Calculated properties

hexagonal AlGa2Sb3 (P6_3mc, no. 186), (10-10) surface, 3.7 Å thick film by DFT-r2SCAN -> electron affinity (EA) 3.67 eV
monoclinic HfO2 (hafnium dioxide) (C2/m, no. 12), (100) surface, 5.2 Å thick film by DFT-PBEsol -> electron affinity (EA) 3.09 eV; vs observed: HfO2 (phase not stated): electron affinity 2.7 eV
orthorhombic perovskite scandium orthoaluminate, (100) surface, 7.8 Å thick film by DFT (LDA) -> electron affinity (EA) 3.59 eV
WO2F2 (Cc), sheet, 2 layers by rSCAN -> electron affinity (EA) 6.80 eV
monoclinic LaCN2F (P2_1/m, no. 11), (110) surface, 6.3 Å thick film by DFT-r2SCAN (remark: doubtful: the cells may differ in a second way, such as a distortion that only some of them made, so their differences needn't come from the stated change) -> electron affinity (EA) 1.76 eV
CaSnO3 (calcium tin oxide), (110) slab, ~12 Å thick, indexed on the ordered crystal's axes, outermost Ca replaced by Ba by DFT-r2SCAN (remark: doubtful: the cells may differ in a second way, such as a distortion that only some of them made, so their differences needn't come from the stated change) -> electron affinity (EA) 1.86 eV
hexagonal WTe2 (tungsten telluride) (P-6m2, no. 187), 2D slab, 1-layer slab by r2SCAN+rVV10 -> electron affinity (EA) 3.70 eV
Th2S2SeH2, Te-on-Se substitution in a sheet, 1 in every 4 substituted by DFT-HSE06 -> electron affinity (EA) 4.04 eV
rhombohedral GaIn4As3Sb2 (R3m, no. 160), (11-20) surface, 8.7 Å thick film by DFT-PBEsol -> electron affinity (EA) 4.01 eV
Sr2MgSb2 (Cmc21), (110) surface, 9.2 Å film by TASK -> electron affinity (EA) 1.03 eV
orthorhombic NiSeO3 (nickel(II) selenite) (Pnma, no. 62), (100) surface, 11.7 Å thick film by DFT-PBEsol (remark: not the ground state) -> electron affinity (EA) 6.11 eV
monoclinic Mg2GeSiO6 (P2_1/c, no. 14), (010) surface, 10.1 Å thick film by r2SCAN+rVV10 -> electron affinity (EA) 3.27 eV
orthorhombic Zn2Hg2CdSe5 (Imm2, no. 44), (010) surface, 8.3 Å thick film by HISS -> electron affinity (EA) 4.24 eV
CaAl2Si2-type BaMg2As2 (P-3m1), (11-20) surface, 8.9 Å film by HSE12s+SOC -> electron affinity (EA) 2.52 eV
KTlCdSnTe4 (I222), (010) surface, 12.6 Å film by HISS -> electron affinity (EA) 4.01 eV
tetragonal MnTl2SiSe4 (I-42m, no. 121), (100) surface, 7.9 Å thick film by DFT-HSE06 (remark: not the ground state) -> electron affinity (EA) 4.81 eV
tetragonal SnGeSi4 (I-4m2, no. 119), (100) surface, 6.0 Å layer with hydrogen surface passivation by DFT-r2SCAN -> electron affinity (EA) 3.37 eV
hexagonal Li2Ba2SbBi (P-6m2, no. 187), (11-20) surface, 4.9 Å thick film by DFT-PBEsol -> electron affinity (EA) 2.14 eV
Mg2SeTe (R-3m), (11-20) surface, 6.0 Å film by TASK -> electron affinity (EA) 2.67 eV
orthorhombic AlZnNO (Pca2_1, no. 29), (100) surface, 11.0 Å thick film by OFR2 -> electron affinity (EA) 3.67 eV
tetragonal CuCaAs (I4_1md, no. 109), (110) surface, 4.3 Å thick film by DFT-r2SCAN -> electron affinity (EA) 3.69 eV
Hf3Ti2S10, Se substituting for S (site 3 of 5) in a sheet, 1 in 20 by DFT-PBEsol -> electron affinity (EA) 5.55 eV
monoclinic ZnNa2PH (P2_1/m, no. 11), (100) surface, 17.9 Å thick film by HISS -> electron affinity (EA) 0.83 eV
tetragonal RaLi2GeSe4 (I-42m, no. 121), (100) surface, 7.0 Å thick film by N12-SX -> electron affinity (EA) 3.11 eV
orthorhombic ZrF4 (zirconium fluoride) (Ccce, no. 68), 2D slab, 3L by AM05 -> electron affinity (EA) 4.22 eV
trigonal ZnCd5Te6 (P31m, no. 157), (10-10) surface, 20.4 Å thick film by DFT-PBEsol -> electron affinity (EA) 4.03 eV
monoclinic Zr2N2O (C2/m, no. 12), (010) surface, 6.4 Å thick film by DFT-HSE06 -> electron affinity (EA) 2.64 eV
tetragonal SnPb3Se4 (I4/mmm, no. 139), (100) surface, 12.1 Å thick film by DFT (LDA) -> electron affinity (EA) 3.76 eV
monoclinic GaNa4I5 (C2/m, no. 12), (100) surface, 19.7 Å thick film by MS1 -> electron affinity (EA) 1.90 eV
W2RuSe4 (P-1), (100) surface, 13.1 Å film by DFT-r2SCAN -> electron affinity (EA) 4.34 eV
rhombohedral InZnAsSe (R3m, no. 160), (11-20) surface, 16.7 Å thick film by HISS -> electron affinity (EA) 3.96 eV
monoclinic InKGe2O6 (C2/c, no. 15), (001) surface, 8.2 Å thick film by r2SCAN+D3(BJ)-ATM -> electron affinity (EA) 4.80 eV